First-principles data

1. crystalline Hf3WN4 on top of a-ZrO2, interfacial oxygen 2 nm⁻²: r²SCAN (remark: a learned potential made the glass; this method failed its lab check) effective work function 3.587 eV
2. crystalline Ti3TaN4 on top of a-Al2O3, interfacial oxygen 4.5 nm⁻²: r²SCAN (remark: a learned potential made the glass; this method failed its lab check) effective work function 4.937 eV
3. crystalline MoRe on top of a-Al2O3, interfacial oxygen 4.5 nm⁻²: r²SCAN (remark: a learned potential made the glass; this method failed its lab check) effective work function 4.546 eV
4. crystalline Ta3HfC4 on top of a-HfO2, interfacial oxygen 2 nm⁻²: r²SCAN (remark: a learned potential made the glass; this method failed its lab check) effective work function 4.759 eV
5. crystalline NbTc on amorphous ZrO2 with 2 O/nm² between them: r²SCAN (remark: a learned potential made the glass; this method failed its lab check) effective work function 3.982 eV
6. IrY on top of a-SiO2: r²SCAN (remark: a learned potential made the glass) effective work function 3.300 eV, work function of the parted electrode 2.767 eV
7. crystalline Ag3Ni on top of a-ZrO2, interfacial oxygen 2 nm⁻²: r²SCAN (remark: a learned potential made the glass; this method failed its lab check) effective work function 5.031 eV
8. Ir3Lu on top of a-HfO2: r²SCAN (remark: a learned potential made the glass; this method failed a lab check: effective work function on HfO₂) effective work function 4.207 eV
9. NbZr on top of a-Al2O3: r²SCAN (remark: a learned potential made the glass; this method failed a lab check: effective work function on HfO₂) effective work function 3.786 eV
10. CuRe on top of a-SiO2: r²SCAN (remark: a learned potential made the glass) effective work function 3.940 eV, work function of the parted electrode 4.215 eV, unrelaxed work of separation 0.582 J/m²
11. crystalline Ni3Os on top of a-ZrO2: r²SCAN (remark: a learned potential made the glass; this method failed its lab check) effective work function 4.655 eV
12. crystalline NbOs on top of a-ZrO2: r²SCAN (remark: a learned potential made the glass; this method failed its lab check) effective work function 3.935 eV